Calculated properties

PBEsol run on La2O2Se [P-3m1], at 2 GPa (remark: without LO-TO splitting) finished: highest Γ-point phonon frequency = 391 cm⁻¹
PBEsol run on GaHg3La4 [R-3m] (remark: without LO-TO splitting) finished: highest Γ-point phonon frequency = 117 cm⁻¹